Simulation summary

crystal	space group	system	method	result	experiment
OsSi2	Cmce, orthorhombic	-	hybrid DFT (HSE06)	computed band gap 1.43 eV	band gap 1.4 eV (approximate, from intrinsic conduction, high-temperature resistivity)
SrN6	Fddd, orthorhombic	-	r2SCAN+rVV10	total magnetic moment per atom 0.00 Bohr magnetons per atom	-
CdZnSn2As4	I-4	(102) surface	r2SCAN+rVV10	surface energy σ 0.76 J m⁻²	-
SnMg2Na3	I41/amd, tetragonal	NSP calculation	DFT (r2SCAN)	formation enthalpy -0.12 eV atom⁻¹	-
O3-NaTiO2	R-3m	-	DFT (r2SCAN)	formation enthalpy -2.70 eV atom⁻¹	-
Mg3SeS2	P-3m1	temperature: 300	derived from AMSET without the carriers' screening of phonons (r2SCAN's bands fitted to HSE06's, with spin-orbit coupling), and from the phonons' Boltzmann equation (r2SCAN)	maximum p-type thermoelectric figure of merit at 900 K (κL scaled from 300 K) 0.152	-
NiNb2As	P21/m, monoclinic	-	DFT (r2SCAN)	total magnetic moment per atom 0.00 Bohr magnetons per atom	-
Al3Sc7 (105) surface	Immm, orthorhombic	-	DFT (PBEsol)	surface energy σ 1.39 J m⁻²	-
CsSbSe2	P21/c, monoclinic	-	hybrid DFT (HSE06)	computed Eg (direct) 2.19 eV	-
In3Sr4Ge	Amm2, orthorhombic	-	DFT (r2SCAN)	root-mean-square band velocity at EF 2.05 10⁵ m/s; a-axis plasma frequency 0.28 eV; b-axis plasma frequency 0.67 eV; plasma frequency for light polarized along c 0.47 eV	-
BiZrO4	P-1	-	DFT (r2SCAN)	formation enthalpy -2.38 eV atom⁻¹	-
Ti5As3	Pnma, orthorhombic	-	r2SCAN, from the Fermi surface	directionally averaged Drude plasma energy 1.63 eV	-
orthorhombic BeSiN2	-	-	r2SCAN, of the electrons alone, at long wavelengths	birefringence Δn 0.043; refractive index 2.067	-
V3InO9	C2/c, monoclinic	-	r2SCAN+U, harmonic	lowest optical phonon frequency at Γ from r2SCAN+U (negative if imaginary) 30 cm-1; r2SCAN+U wavenumber of the highest optical mode at Γ excluding the non-analytical term 1034 cm-1; lowest phonon frequency at cell-doubling wave vectors (r2SCAN+U, negative if imaginary) 15 cm-1; upper limit of the r²SCAN+U phonon spectrum 1044 cm-1	-
Ga4GeSb2Se	I-42m, tetragonal	-	perturbation theory (r2SCAN)	high-frequency dielectric constant used as input to AMSET 14.8	-
tetradymite-type Sb2Te2S	-	-	DFT (r2SCAN)	formation enthalpy -0.18 eV atom⁻¹	-